| formula | symmetry | system | experimental value | method | formation energy per atom [eV atom⁻¹] |
|---|---|---|---|---|---|
| Sr$_{5}$P$_{2}$O$_{2}$ | Ima2 | - | - | r²SCAN | -2.01 |
| HgCdO2 | P21/c | - | - | r²SCAN+rVV10 | -0.83 |
| La$_{2}$CuFeO$_{6}$ | P2$_{1}$/c | - | - | r²SCAN+U | -2.57 |
| InMoN$_{2}$ | P6$_{3}$/mmc | - | - | r²SCAN | -0.25 |
| Si$_{2}$CO$_{2}$ | P2$_{1}$ | - | - | r²SCAN+rVV10 | -1.90 |
| Nb$_{2}$FeCo | Cm | - | - | r²SCAN | -0.06 |
| Co3Rh5 | P-6m2 | no spin | - | r²SCAN | 0.28 |
| Na2W4O13 | C2/m | no spin | Na2W4O13 (P-1): formation enthalpy -4146 kJ/mol, or -2.262 eV/atom | r²SCAN | -2.24 |